Simulation summary

crystal; system; theory; distance from the Pd solute to the nearest Ru atom [Å]; Bader charge on the Pd solute atom [e]; Voronoi volume of the Pd solute [Å3]
Pd at the [1-210](20-21) STGB in hcp Ru (tilt axis [1-210], boundary plane (20-21)); optimal segregation site, A = 0.72 nm² per solute atom; DFT-r2SCAN; 2.71; -0.27; 15.2